Calculated properties

* (101) surface of α-cristobalite SiO2 with a single-silanol density of 4.9 nm⁻², Sn atom (in C6H17N3Sn; bonded to 3 N, and to O of the surface) of the adsorbed product of the step O-Sn(NMe2)3* + H → O-Sn(NMe2)2(NMeCH2)* + H2 (earlier: Sn(NMe2)4 binds at O-H and loses NMe2 as HNMe2), coverage = 0.61/nm2: r2SCAN on r2SCAN+rVV10 geometries (remark: the product may have lower forms) ground-state QTAIM charge of Sn 2.17 e
* rutile tin(IV) oxide, Cd_Sn, charge -2, atom: Sn with 6 O at 1.99 to 2.09 Å, 3.2 Å from the defect: r2SCAN meta-GGA Sn Bader charge q (ground state) 2.58 e, Δq_Bader(Sn) relative to the pristine bulk 0.00 e